Simulation summary

When the etch step HF(g) → F (on 1 Hf) + H (on 1 O) (HF splitting its H-F bond, starting over Hf and O) on amorphous HfO2 surface bearing 6.7 OH per square nanometre (1.19 nm² cell) is calculated with HSE06-D3(BJ)//r2SCAN+rVV10 (remark: not checked against measurements; one patch of a glass that a learned potential made), the E_ads before reaction (negative = bound) is -0.84 eV and the energy of the product relative to the separated reactants is -0.96 eV.
We ran HSE06-D3(BJ)//r2SCAN+rVV10 with a CCSD(T) cluster correction on the etch step (*O)3Si(CF3) + HCl(g) → (*O)2SiCl(CF3) + *OH (HCl breaking the Si-O back bond) on low-cristobalite SiO2(101) carrying 4.9 single silanol (≡Si–OH) sites per nm² (1.63 nm² cell) (remark: not checked against measurements) and found that its adsorption energy E_ads before reaction (negative = exothermic) is -0.39 eV and its energy change on forming the product from the separated reactants is 0.41 eV.
When the reaction Si2H6(g) → SiH3* + SiH3* (dissociative adsorption; the two halves go to the two atoms of one dimer) at whichever two nearby dimer atoms give the lowest path (bare Si and bare Si) on clean Si(001)-2×1, strained by +1.5% in its plane (2.44 nm² cell) is calculated with HSE06-D3(BJ)//r2SCAN+rVV10 (remark: not checked against measurements), the E_ads before reaction (negative = bound) is -0.75 eV and the E(product) − E(separated reactants) is -2.77 eV.
When the reaction Si2H6(g) → SiH3* + SiH3* (dissociative adsorption; SiH3 goes to the Si atom and SiH3 to the Ge atom) at the two atoms of one dimer (bare Si and bare Ge) on otherwise H-covered Si(001)-2×1 (2.36 nm² cell) is calculated with ωB97M-V//r2SCAN+rVV10 with a CCSD(T) cluster correction (remark: not checked against measurements), the E_ads before reaction (negative = bound) is -0.57 eV and the E(product) − E(separated reactants) is -2.55 eV.
We ran r2SCAN+rVV10 on the reaction AlCl3(g) → AlCl2* + Cl* (dissociative adsorption; AlCl2 goes to the C atom and Cl to the Si atom) at an atom of a step's edge and the lower terrace's nearest (bare Si and bare C) on otherwise H-passivated 4H-SiC(000-1) surface with bilayer-high steps (2.62 nm² cell) (remark: not checked against measurements) and found that its E_ads before reaction (negative = bound) is -3.42 eV.
When the etch step (*Ge)2GeBr2 + HBr(g) → (*Ge)GeBr3 + *GeH (HBr breaking the Ge-Ge back bond; once the site has reacted with 1 Br2) on Ge(100)-(2×1), with one Br on each dimer atom (1.28 nm² cell) is calculated with rev-vdW-DF2//r2SCAN+rVV10 (remark: not checked against measurements; includes the strain of a crowded layer; one ligand starts as a bridge to another atom), the adsorption energy E_ads before reaction (negative = exothermic) is -0.21 eV and the ΔE_rxn (separated reactants → product, best site found) is 0.53 eV.
We ran HSE06-D3(BJ)//r2SCAN+rVV10 on the reaction NH3(g) + CH3* → NH2* + CH4(g) (exchange with a surface group; the molecule's H atom bonds to the surface group's C atom, and the rest of the molecule stays on the surface) at a surface B atom next to Ga on otherwise H-covered GaN(0001) (H on three top atoms in four, a neighbouring Ga bears H, 1.05 nm² cell) (remark: not checked against measurements) and found that its E_ads before reaction (negative = bound) is -1.92 eV, its energy of the separated products relative to the separated reactants is -0.86 eV, its reaction energy from separated reactants to adsorbed products, before desorption is -1.07 eV and its product desorption energy is 0.22 eV.
When the ligand transfer F* + AlH(CH3)2 → H* + AlF(CH3)2, which hands H to the added Al atom (originally bonded to 5 F) on α-AlF3(01-12) decorated with a single added AlF3 unit (1.92 nm² cell) is calculated with rev-vdW-DF2//r2SCAN+rVV10 (remark: not checked against measurements), the E_ads before reaction (negative = bound) is -2.23 eV and the ΔE (separated reactants → separated products) is -0.28 eV.
We ran rev-vdW-DF2//r2SCAN+rVV10 on the ligand transfer F* + SiHCl(CH3)2 → Cl* + SiHF(CH3)2, which hands Cl to a top Zr atom (originally bonded to 6 F) on β-phase ZrF4(100) (1.54 nm² cell) (remark: not checked against measurements) and found that its E_ads before reaction (negative = bound) is -0.73 eV, its ΔE (separated reactants → separated products) is -0.08 eV, its reaction energy from the separated reactants to the adsorbed products, before desorption is -0.69 eV and its E_des of the gaseous product is 0.61 eV.
We ran r2SCAN+rVV10 on the reaction O-Hf(C5H5)(NMe2)2* + H2O → O-Hf(C5H5)(NMe2)(OH)* + HNMe2 (co-reactant's ligand exchange; following O-H* + HfCp(NMe2)3 → O-Hf(C5H5)(NMe2)2* + HNMe2; the grafted Hf is bonded to one O and one OH of the surface) on hydroxylated hexagonal La2O3(0001) at a coverage of 10.0 OH per nm² (1.20 nm² cell) (remark: not checked against measurements) and found that its E_ads before reaction (negative = bound) is -0.84 eV and its reaction energy from separated reactants to adsorbed products, before desorption is -0.63 eV.